Formula, Space group, Case, Theory, Calculated band-gap energy [eV], experimental value
ordered AlSe₀.₇₅S₀.₂₅, P3m1, on the lattice of Ga4Se3S, optB88-vdW, 1.10, -
pyrite-type CdSe₂, -, +1% biaxial strain in the (001) plane, HSE06@PBE, 1.46, -
NbO₈Si₂Zr, I4̄m2, -1.5% biaxial strain in the (110) plane, DFT-PBE, 0.00, -
cubic CeO₂, -, +1.5% uniaxial strain along [111], PBE+D3, 1.87, "unstrained CeO2 (cubic, Fm-3m): band gap = 3.2 eV"